{"compound": "ScMg4O4N", "space_group": "I4/mmm", "method": "GW (G0W0 from r²SCAN)", "theoretical bandgap energy [eV]": 2.7}
{"compound": "Al2MgSiAs4", "space_group": "I-4", "method": "r²SCAN+rVV10", "remark": "without LO-TO splitting", "highest Γ-point phonon frequency [cm^-1]": 408}
{"compound": "AlB2-type Ga2Ca", "method": "r2SCAN", "solar absorptance of a flat surface [%]": 50, "plasmonic FOM (−Re ε/Im ε) at 555 nm": 0.44, "optical reflectance for 555 nm light [%]": 55, "light transmittance τv of a layer of thickness 10 nm under daylight illumination [%]": 29, "polarization-dependent reflectance difference (555 nm) [points]": 25, "intermediate-to-maximum principal plasma frequency ratio": 1}
{"compound": "BiMg4KAs2", "space_group": "P4/mmm", "method": "r2SCAN", "high-frequency dielectric constant": 7.38, "wavenumber of the softest optical phonon [cm^-1]": 21, "highest Γ-point phonon frequency including LO–TO splitting [cm^-1]": 301, "ν(K) for oscillation in unison with its own images [cm^-1]": 59}
{"compound": "FeLaF6", "space_group": "P3", "method": "r²SCAN+U", "density [g/cc]": 4.62, "signed distance to the hull of all other phases (positive above) [meV per atom]": 89}
{"compound": "PtBa4S3", "space_group": "P4/mmm", "method": "r2SCAN", "density [g/cc]": 5.28, "signed distance to the hull of all other phases (positive above) [meV per atom]": 38, "cohesive energy Ec [eV atom⁻¹]": 4.84}
{"compound": "CdLaTlSe3", "space_group": "R3m", "method": "r2SCAN", "density [g/cc]": 6.12, "signed distance to the hull of all other phases (positive above) [meV per atom]": 28, "cohesive energy Ec [eV atom⁻¹]": 3.78}
{"compound": "Pd4Mn2As", "space_group": "I4/mmm", "method": "r2SCAN", "density [g/cc]": 9.26, "signed distance to the hull of all other phases (positive above) [meV per atom]": 42, "cohesive energy Ec [eV atom⁻¹]": 4.11, "DOS at EF [per eV per atom]": 0.24}
{"compound": "Mg3IrAl5", "space_group": "P-62m", "method": "r2SCAN", "density [g/cc]": 4.28, "cohesive energy Ec [eV atom⁻¹]": 3.61, "DOS at EF [per eV per atom]": 0.389}
{"compound": "Zn(OH)2", "space_group": "P212121", "method": "HSE06 with spin-orbit coupling", "HSE06 spin splitting at the conduction band minimum [meV]": 0.000, "bandgap calculated using HSE06 with SOC [eV]": 4.93, "VB-edge spin splitting Δv from HSE06 [meV]": 0.000, "CBM Rashba splitting coefficient calculated with HSE06 [eV Å]": 0.00, "HSE06 valence-band-edge Rashba constant [eV Å]": 0.01, "HSE06 lowest direct band gap minus fundamental band gap, both including spin–orbit coupling [eV]": 0.00}
{"compound": "PbLa3C", "space_group": "Pm-3m", "method": "r2SCAN", "formation enthalpy [eV atom⁻¹]": -0.6}
{"compound": "InPo", "space_group": "Fm-3m", "method": "r²SCAN+rVV10", "density [g/cc]": 8.36, "signed distance to the hull of all other phases (positive above) [meV per atom]": 51, "cohesive energy Ec [eV atom⁻¹]": 2.79, "DOS at EF [per eV per atom]": 0.43}
{"compound": "ordered Sr0.5Ca0.5Cu2Si2", "space_group": "P4/mmm", "method": "r2SCAN", "photon-energy span of the hyperbolic band [eV]": 0.00, "chroma C*": 2, "CIE L*": 67, "a*": 1, "CIELAB b*": -2, "lowest plasma energy ħω_p over all polarisations [eV]": 5.41}
{"compound": "TaReC2", "space_group": "P-6m2", "method": "r2SCAN", "formation enthalpy [eV atom⁻¹]": -0.2}
{"compound": "Fe2RuAl", "space_group": "F-43m", "system": "compare: mixture", "method": "PBE", "DFT-PBE atomic volume [Å3/atom]": 12.73, "GGA-PBE formation energy E_form [eV atom⁻¹]": -0.208, "maximum atomic magnetic moment (PBE) [Bohr magnetons]": 2.58}
{"compound": "NiSi5P4", "space_group": "I-4", "method": "r2SCAN", "density [g/cc]": 3.00, "signed distance to the hull of all other phases (positive above) [meV per atom]": 13, "cohesive energy Ec [eV atom⁻¹]": 4.39}
{"compound": "Na6SnSb", "space_group": "P-6m2", "method": "r2SCAN", "root-mean-square band velocity at EF [10⁵ m/s]": 3.30, "intermediate-to-minimum plasma frequency ratio": 5.7}
{"compound": "marcasite iron disulfide", "system": "temperature: 300, grain: 50", "method": "r2SCAN", "relative weight of four-phonon processes in the scattering of heat-conducting phonons at room temperature (r2SCAN Boltzmann transport) [%]": 7, "cutoff MFP giving half of the total lattice thermal conductivity at room temperature by the BTE with the r2SCAN meta-GGA [nm]": 58.2, "bulk-normalised phonon thermal conductivity κph/κph,bulk at grain size d = 50 nm and T = 300 K (r2SCAN) [%]": 45}
{"compound": "rock-salt NbC", "space_group": "Fm-3m", "method": "r²SCAN, from the optical spectrum", "ħω_p (Drude) [eV]": 7.66}
{"compound": "BaSc2F8", "space_group": "C2/m", "system": "temperature: 300", "method": "Boltzmann equation in PET-OMAD (on a structure that the potential relaxed and DFT didn't)", "isotropic average of the lattice thermal conductivity κl at room temperature from MLP-based BTE calculations [W/(m·K)]": 2.80, "largest principal value of the lattice thermal conductivity tensor at room temperature (machine learning interatomic potential, phonon BTE) [W/(m·K)]": 3.40, "smallest eigenvalue of κ_lat (ML potential, phonon BTE, T = 300 K) [W/(m·K)]": 2.20, "κL,max/κL,min at room temperature (MLIP, BTE)": 1.56, "mean phonon thermal conductivity κph at room temperature for isotopically pure material (Boltzmann transport, machine-learned force field) [W/(m·K)]": 2.80, "average phonon linewidth-to-frequency ratio at room temperature from the Boltzmann transport equation with a machine-learned interatomic potential [%]": 4.6}
{"compound": "BaH2S2", "space_group": "Cmc21", "method": "r²SCAN+rVV10", "density [g/cc]": 3.04, "signed distance to the hull of all other phases (positive above) [meV per atom]": 51, "cohesive energy Ec [eV atom⁻¹]": 3.67}
{"compound": "alpha-lead dioxide", "method": "r²SCAN+rVV10", "formation enthalpy [eV atom⁻¹]": -1.0, "measured": "formation enthalpy = -0.914 eV/atom (α, 298 K)"}
{"compound": "WVCsO6", "space_group": "Cm", "method": "r2SCAN", "formation enthalpy [eV atom⁻¹]": -2.4}
{"compound": "YLa3O4F4", "space_group": "P-43m", "method": "r2SCAN", "theoretical bandgap energy [eV]": 4.8}